DFT results

Calculations on B$_6$AlInSb$_6$As$_2$ (space group Fmm2, No. 42) with MACE-MPA-0 (machine-learned potential) yield a Voigt–Reuss–Hill shear modulus of 34.17 GPa, a Young's modulus (Voigt–Reuss–Hill average) of 91.60 GPa, a highest phonon frequency at q = 0 for the cell used in the calculation of 481.6 cm-1, a mixing energy relative to B$_3$AlSb$_3$As and B$_3$InSb$_3$As in the Pmm2 structure of 7.540 meV per atom, a Poisson's ratio ν$_H$ in the Hill approximation of 0.340 and a Vickers hardness H$_V$ from an empirical formula of 5.160 GPa.
With PET-OMat-S (machine-learned potential), we obtain for MgCo$_3$Al$_2$ (space group P4/mmm, No. 123) a Voigt–Reuss–Hill shear modulus of 94.97 GPa, a Young's modulus (Voigt–Reuss–Hill average) of 232.1 GPa, an elastic tensor component C$_{11}$ of 243.3 GPa, an elastic tensor component C$_{12}$ of 94.15 GPa, an elastic tensor component C$_{13}$ of 88.75 GPa and an elastic tensor component C$_{33}$ of 222.1 GPa.
Calculations on SrPdCuAsSb (space group P4/nmm, No. 129) with PET-OMat-S (machine-learned potential) yield a Voigt–Reuss–Hill shear modulus of 22.31 GPa, a Young's modulus (Voigt–Reuss–Hill average) of 60.82 GPa, an elastic tensor component C$_{11}$ of 103.1 GPa, an elastic tensor component C$_{12}$ of 59.06 GPa, an elastic tensor component C$_{13}$ of 57.11 GPa and an elastic tensor component C$_{33}$ of 113.2 GPa.
With SevenNet-0 (machine-learned potential), we obtain for Co$_6$ZnCd$_2$Si$_3$ (space group Cmmm, No. 65) a Voigt–Reuss–Hill shear modulus of 57.98 GPa, a Young's modulus (Voigt–Reuss–Hill average) of 158.1 GPa, a highest phonon frequency at q = 0 for the cell used in the calculation of 399.6 cm-1, a mixing energy relative to Co$_2$ZnSi and Co$_2$CdSi in the P4/mmm structure of 14.48 meV per atom, a Poisson's ratio ν$_H$ in the Hill approximation of 0.364 and a longitudinal wave speed c$_L$ in a polycrystal of 5.806 km/s.
With PET-OMat-S (machine-learned potential), we obtain for Mo4CoGaSe8 (space group F-43m) a Voigt–Reuss–Hill shear modulus of 38.58 GPa, a Young's modulus (Voigt–Reuss–Hill average) of 102.1 GPa, an elastic tensor component C$_{11}$ of 143.2 GPa, an elastic tensor component C$_{12}$ of 72.46 GPa, an elastic tensor component C$_{44}$ of 40.91 GPa and a highest phonon frequency at q = 0 for the cell used in the calculation of 368.9 cm-1.
With PET-OMat-S (machine-learned potential), we obtain for FeIn$_2$S$_4$ (space group I$\bar{4}$2m, No. 121) a Voigt–Reuss–Hill shear modulus of 17.24 GPa, a Young's modulus (Voigt–Reuss–Hill average) of 43.67 GPa, an elastic tensor component C$_{11}$ of 46.56 GPa, an elastic tensor component C$_{12}$ of 25.77 GPa, an elastic tensor component C$_{13}$ of 24.26 GPa and an elastic tensor component C$_{33}$ of 39.73 GPa.
Calculations on WPd$_{12}$ (space group Im$\bar{3}$, No. 204) with EAM (force field) yield a Voigt–Reuss–Hill shear modulus of 41.33 GPa, a Young's modulus (Voigt–Reuss–Hill average) of 115.3 GPa, an elastic tensor component C$_{11}$ of 270.6 GPa, an elastic tensor component C$_{12}$ of 137.7 GPa, an elastic tensor component C$_{44}$ of 29.78 GPa and a Poisson's ratio ν$_H$ in the Hill approximation of 0.394.
Calculations on DyY2PdIn5 (space group Amm2) with MACE-MPA-0 (machine-learned potential) yield a Voigt–Reuss–Hill shear modulus of 32.60 GPa, a Young's modulus (Voigt–Reuss–Hill average) of 82.92 GPa, a highest phonon frequency at q = 0 for the cell used in the calculation of 147.6 cm-1, a mixing energy relative to Y$_3$PdIn$_5$ and Dy$_3$PdIn$_5$ in the P$\bar{6}$2m structure of 0.159 meV per atom, a Poisson's ratio ν$_H$ in the Hill approximation of 0.272 and a longitudinal wave speed c$_L$ in a polycrystal of 3.685 km/s.
With PET-OMat-S (machine-learned potential), we obtain for Mn$_3$Fe$_5$ (space group R$\bar{3}$m, No. 166) (remark: not the ground state) a Voigt–Reuss–Hill shear modulus of 66.41 GPa, a Young's modulus (Voigt–Reuss–Hill average) of 110.7 GPa, an elastic tensor component C$_{11}$ of 174.4 GPa, an elastic tensor component C$_{12}$ of -22.70 GPa, an elastic tensor component C$_{13}$ of -67.30 GPa and an elastic tensor component C$_{33}$ of 214.7 GPa.
Calculations on AuNiSb (space group F$\bar{4}$3m, No. 216) with MACE-MPA-0 (machine-learned potential) yield a Voigt–Reuss–Hill shear modulus of 13.22 GPa, a Young's modulus (Voigt–Reuss–Hill average) of 37.97 GPa, an elastic tensor component C$_{11}$ of 128.8 GPa, an elastic tensor component C$_{12}$ of 82.88 GPa, an elastic tensor component C$_{44}$ of 8.98 GPa and a Poisson's ratio ν$_H$ in the Hill approximation of 0.436.
Calculations on Sc$_4$CuAg$_3$O$_8$ (space group R$\bar{3}$m, No. 166) with MACE-MPA-0 (machine-learned potential) yield a Voigt–Reuss–Hill shear modulus of 34.54 GPa, a Young's modulus (Voigt–Reuss–Hill average) of 94.48 GPa, an elastic tensor component C$_{11}$ of 187.9 GPa, an elastic tensor component C$_{12}$ of 66.43 GPa, an elastic tensor component C$_{13}$ of 72.70 GPa and an elastic tensor component C$_{33}$ of 293.5 GPa.
With PET-MAD-S 1.6 (machine-learned potential), we obtain for KNa$_2$Ga$_3$Te$_6$ (space group C2/m, No. 12) a Voigt–Reuss–Hill shear modulus of 7.33 GPa, a Young's modulus (Voigt–Reuss–Hill average) of 20.52 GPa, a highest phonon frequency at q = 0 for the cell used in the calculation of 176.2 cm-1, a Poisson's ratio ν$_H$ in the Hill approximation of 0.399, a longitudinal wave speed c$_L$ in a polycrystal of 2.929 km/s and a transverse wave speed c$_T$ in a polycrystalline solid of 1.202 km/s.
With PET-OMat-S (machine-learned potential), we obtain for Ba$_3$Ag$_4$Sn$_2$ (space group C2/m, No. 12) a Voigt–Reuss–Hill shear modulus of 11.41 GPa, a Young's modulus (Voigt–Reuss–Hill average) of 30.38 GPa, a Poisson's ratio ν$_H$ in the Hill approximation of 0.331, a longitudinal wave speed c$_L$ in a polycrystal of 2.714 km/s, a transverse wave speed c$_T$ in a polycrystalline solid of 1.364 km/s and an elastic Debye temperature θ$_D$ of 142.7 K.
Calculations on Al$_2$SiSe (space group I$\bar{4}$2d, No. 122) with PET-OMAD-S+D3(BJ) (machine-learned potential) yield a Voigt–Reuss–Hill shear modulus of 31.17 GPa, a Young's modulus (Voigt–Reuss–Hill average) of 80.56 GPa, an elastic tensor component C$_{11}$ of 90.16 GPa, an elastic tensor component C$_{12}$ of 53.88 GPa, an elastic tensor component C$_{13}$ of 49.12 GPa and an elastic tensor component C$_{33}$ of 96.61 GPa.
With MACE-MPA-0 (machine-learned potential), we obtain for Ag3AuHg2O8 (space group P-1) a Voigt–Reuss–Hill shear modulus of 27.77 GPa, a Young's modulus (Voigt–Reuss–Hill average) of 74.75 GPa, a highest phonon frequency at q = 0 for the cell used in the calculation of 538.4 cm-1, a mixing energy relative to Ag$_2$HgO$_4$ and Au$_2$HgO$_4$ in the I41/a structure of -3.408 meV per atom, a Poisson's ratio ν$_H$ in the Hill approximation of 0.346 and a longitudinal wave speed c$_L$ in a polycrystal of 3.602 km/s.
Calculations on Co$_3$AgCu$_3$ (space group P6$_3$mc, No. 186) with MACE-MPA-0 (machine-learned potential) yield a Voigt–Reuss–Hill shear modulus of 54.22 GPa, a Young's modulus (Voigt–Reuss–Hill average) of 143.8 GPa, an elastic tensor component C$_{11}$ of 235.7 GPa, an elastic tensor component C$_{12}$ of 131.1 GPa, an elastic tensor component C$_{13}$ of 70.04 GPa and an elastic tensor component C$_{33}$ of 235.9 GPa.